Simulation summary

| formula | space group | system | theory | result |
|---|---|---|---|---|
| Ti2AlN | P63/mmc | V on Ti's site | DFT-r2SCAN | V Bader charge 0.93 e; atomic magnetic moment of vanadium 0 μB; defect relaxation volume -3.7 Å³; minimum V-N distance 2.05 Å |
| RhSi | Pnma | V on Si's site | DFT-r2SCAN | V Bader charge 1.26 e; atomic magnetic moment of vanadium 0 μB; defect relaxation volume 3.5 Å³; minimum V-Rh distance 2.35 Å; minimum V-Si distance 2.68 Å |
| one V adatom on free-standing monolayer 1T-PtSe2 with one Pt vacancy | - | where it lands from above | r2SCAN+rVV10 | q_Bader(V) 1.10 e; V magnetic moment (Hirshfeld) 2.84 μB; total spin moment of the cell 3 μB; minimum V–Se distance 2.42 Å; minimum V–Pt distance 2.78 Å |